Simulation summary

compound, symmetry, theory, calculated smallest direct gap [eV], calculated electronic band gap E_g with SOC included [eV]
ordered Mg₀.₅Zn₀.₅S, Cm, hybrid DFT (HSE06), 3.84, 3.82